Computed values

1. wurtzite aluminum nitride, Zn atom occupying an Al lattice site adjacent to an O atom occupying a N lattice site (ZnAl–ON), charge +1, spin 1/2, about Cs symmetry, nucleus: Al with 4 N at 1.87 to 1.91 Å, 1.91 Å from the atom with the most spin: r2SCAN on HSE06 geometries ²⁷Al nuclear quadrupole coupling constant (NQCC) 3.60 MHz, net spin within the atom's Voronoi cell 0.000 electrons
2. α-Al2O3 [R-3c], Ga on Al's site next to Ge on Al's site, charge 0, spin 1/2, about C3 symmetry, nucleus: Al with 6 O at 1.84 to 1.98 Å, 3.59 Å from the atom with the most spin, mean of 3 alike: r2SCAN on HSE06 geometries (remark: this charge is never the stable one) ²⁷Al nuclear quadrupole coupling constant (NQCC) 2.26 MHz, net spin within the atom's Voronoi cell 0.002 electrons